Simulation summary

Formula; System; Functional; Remark; Result
elemental silicon (Si); Ge_{Si}-F_{i}, charge +1, C1 but nearly Cs symmetry, local vibrational mode: the only one, an asymmetric Si-F-Si stretch; HSE06 at r2SCAN's lattice; -; ω_harm (64-site cell, 1 k-point) 621 cm⁻¹
α-cristobalite SiO2(101) slab bearing 4.9 NH2 per square nanometer of surface; "band of the Si-N stretch of NH bonded to Hf and Si (mixed with the motion of the slab's own bonds; bend of NH bonded to Hf and Si; one mode per cell) at the reacting site after the step N-H* + Hf(NEtMe)4 → N-Hf(NEtMe)3* + HNEtMe, 1.6 nm² cell"; DFT (PBEsol); "such values missed their lab check in r2SCAN+rVV10; one of several forms of this termination; the product may have lower forms"; harmonic frequency 911 cm⁻¹